First-principles data

## Cs2 F6 Nb1 in C2/m
r2SCAN shifted to the HSE06 gap results
n(0): 1.54
ε_inf: 2.38
refractive index at a wavelength of 589 nm: 1.56
long-wavelength refractive-index anisotropy: 0.024
birefringence at a wavelength of 589 nm: 0.029
E_onset (direct absorption, α = 1/μm): 2.38 eV

## Cr1 Mn3 O16 P4 in Pm
r2SCAN+U shifted to the HSE06 gap results
n(0): 1.87
ε_inf: 3.51
refractive index at a wavelength of 589 nm: 1.94
long-wavelength refractive-index anisotropy: 0.119
birefringence at a wavelength of 589 nm: 0.151
Abbe value: 14